{"formula": "SiClN(CH3)2 adsorbate on the Si termination of TiSi(210) (axis convention b < c < a)", "xc": "r2SCAN+rVV10//rev-vdW-DF2", "remark": "the same calculation in rev-vdW-DF2 missed its lab check", "formation energy referenced to gas-phase CH4, NH3, SiH4, HCl and H2 [eV]": -0.45}